DFT results

Within r2SCAN, monoclinic SrCuS2O6 in P21, #4 is found to have a maximum atomic magnetic moment μ_max of 0.49 μB, a saturation magnetic polarisation J_s of 0.00 T and a lowest energy among non-FM spin configurations, referenced to FM of -5 meV per magnetic atom. Within PBEsol, trigonal ordered NiSb0.25As0.75 in P-3m1, #164 is found to have a volume per atom of 14.7 Å^3/atom.